Computed values

α-cristobalite SiO2(101) with 4.9 single silanols per nm², O atom (in C3H9O3Si; bonded to H and O; accepting an H bond from O, donating an H bond to O) of the adsorbed product of the step O-SiMe3* + O3 → O-SiMe2(CH2-OOOH)* (earlier: SiMe3(NMe2) binds at O-H and loses NMe2 as HNMe2), coverage 0.61 per nm² / r²SCAN ΔSCF on r²SCAN+rVV10 geometries (remark: its lab check passed, but had no case like this; the product may have lower forms) / O 1s initial-state shift vs. the substrate line 1.93 eV